harmonic transition-state theory on r2SCAN+rVV10//rev-vdW-DF2 gives the reaction SiH2F* → SiHF* + H* on Mo(321) (remark: the same calculation in rev-vdW-DF2 missed its lab check on barriers) a base-10 logarithm of the forward reaction rate constant in s⁻¹ at 200 °C of 13.0, a base-10 logarithm of the forward reaction rate constant in s⁻¹ at 300 °C of 13.0, a base-10 logarithm of the forward reaction rate constant in s⁻¹ at 400 °C of 13.1 and a lg(k<sub>rev</sub>/s⁻¹) at 300 °C, site-normalised, unit coverages of 9.0. harmonic transition-state theory on r2SCAN+rVV10//rev-vdW-DF2 gives the elementary step cyclo[CCCH(O)CHCH]* → cyclo[CCCCH(O)CH]* + H* on the Ru(10-15) surface (remark: the same calculation in rev-vdW-DF2 missed its lab check on barriers) a base-10 logarithm of the forward reaction rate constant in s⁻¹ at 200 °C of 6.5, a base-10 logarithm of the forward reaction rate constant in s⁻¹ at 300 °C of 7.7, a base-10 logarithm of the forward reaction rate constant in s⁻¹ at 400 °C of 8.6 and a lg(k<sub>rev</sub>/s⁻¹) at 300 °C, site-normalised, unit coverages of 6.3.